Calculated properties

We ran r2SCAN with HSE06 band edges on a Re substitutional on Mg (Re_{Mg}) in Mg1 Se8 Zn7 (No. 216) (an ordered alloy, with the pure elements as reservoirs) (remark: not checked against measurements) and found that its defect formation energy E^f for a mid-gap Fermi level is 5.34 eV and its stable charge state q at midgap EF is 1 e.

We ran rev-vdW-DF2 with HSE06 band edges on a Si substitutional on Bi (Si_{Bi}) in α-Bi2Te3 (with the pure elements as reservoirs) (remark: not checked against measurements) and found that its defect formation energy E^f for a mid-gap Fermi level is 1.08 eV and its stable charge state q at midgap EF is -1 e.

When Ag in an interstitial position (Ag_{i}) in zinc-blende BAs (with the pure elements as reservoirs) is calculated with r2SCAN with HSE06 band edges (remark: a lower state may be missing; not checked against measurements), the defect formation energy E^f for a mid-gap Fermi level is 6.50 eV and the stable charge state q at midgap EF is 1 e.

When P in an interstitial position (P_{i}) in antimonselite (Sb2Se3) (with the pure elements as reservoirs) is calculated with r2SCAN+rVV10 with HSE06 band edges (remark: a lower state may be missing; not checked against measurements), the defect formation energy E^f for a mid-gap Fermi level is 1.28 eV and the stable charge state q at midgap EF is 3 e.

When As on S's site in Zn4SeS3 (P-43m) (an ordered alloy, with the pure elements as reservoirs) is calculated with r2SCAN with HSE06 band edges (remark: not checked against measurements), the defect formation energy E^f for a mid-gap Fermi level is 2.21 eV and the stable charge state q at midgap EF is -1 e.

We ran r2SCAN with HSE06 band edges on K in an interstitial position (K_{i}) in Hf1 O4 Zr1 (No. 2) (an ordered alloy, with the pure elements as reservoirs) (remark: a lower state may be missing; not checked against measurements) and found that its defect formation energy E^f for a mid-gap Fermi level is 4.01 eV and its stable charge state q at midgap EF is 1 e.

We ran HSE06 on Na in an interstitial position (Na_{i}) in 2H-MoS2 (with the pure elements as reservoirs) (remark: a lower state may be missing; not checked against measurements) and found that its defect formation energy E^f for a mid-gap Fermi level is -0.31 eV.

We ran r2SCAN with HSE06 band edges on Mg on In's site in InAl3P4 (P-43m) (an ordered alloy, with the pure elements as reservoirs) (remark: not checked against measurements) and found that its defect formation energy E^f for a mid-gap Fermi level is -0.13 eV and its stable charge state q at midgap EF is -1 e.

When a Pt substitutional on Te (Pt_{Te}) in alpha-TeO2 (with the pure elements as reservoirs) is calculated with rev-vdW-DF2 with HSE06 band edges (remark: not checked against measurements), the defect formation energy E^f for a mid-gap Fermi level is 2.86 eV and the stable charge state q at midgap EF is -2 e.

When interstitial K in zinc-blende BP (F-43m) (with the pure elements as reservoirs) is calculated with r2SCAN with HSE06 band edges (remark: a lower state may be missing; not converged with the cell's size; not checked against measurements), the defect formation energy E^f for a mid-gap Fermi level is 10.89 eV and the stable charge state q at midgap EF is 1 e.

We ran rev-vdW-DF2 with HSE06 band edges on interstitial B in Bi3SbTe6 (R-3m) (an ordered alloy, with the pure elements as reservoirs) (remark: a lower state may be missing; not checked against measurements) and found that its defect formation energy E^f for a mid-gap Fermi level is 2.26 eV and its stable charge state q at midgap EF is 1 e.

When a Te substitutional on Sb (Te_{Sb}) in Al1 Ga1 Sb2 (No. 115) (an ordered alloy, with the pure elements as reservoirs) is calculated with HSE06 (remark: not checked against measurements), the defect formation energy E^f for a mid-gap Fermi level is -0.08 eV, the stable charge state q at midgap EF is 1 e and the defect formation energy ΔHD,q (q = +1, EF = EV) is -0.63 eV.

When a vanadium substitutional on Zn in Mg1 Se2 Zn1 (No. 115) (an ordered alloy, with the pure elements as reservoirs) is calculated with rev-vdW-DF2 with HSE06 band edges (remark: not checked against measurements), the defect formation energy E^f for a mid-gap Fermi level is 1.03 eV and the stable charge state q at midgap EF is 1 e.

When a Si substitutional on S (Si_{S}) in Ge4 S1 Se3 (No. 2) (an ordered alloy, in the growth that favours it most, with chemical potentials relative to the elements of -1.06 eV for Si and -0.6 eV for S) is calculated with r2SCAN+rVV10 with HSE06 band edges (remark: not checked against measurements), the defect formation energy E^f for a mid-gap Fermi level is 2.79 eV.

When a Sr substitutional on In (Sr_{In}) in Al7 In1 N8 (No. 8) (an ordered alloy, with the pure elements as reservoirs) is calculated with r2SCAN with HSE06 band edges (remark: not checked against measurements), the defect formation energy E^f for a mid-gap Fermi level is 2.02 eV and the stable charge state q at midgap EF is -1 e.

We ran r2SCAN with HSE06 band edges on Mn in an interstitial position (Mn_{i}) in normal spinel MgAl2O4 (with the pure elements as reservoirs) (remark: a lower state may be missing; not checked against measurements) and found that its defect formation energy E^f for a mid-gap Fermi level is 3.52 eV and its stable charge state q at midgap EF is 2 e.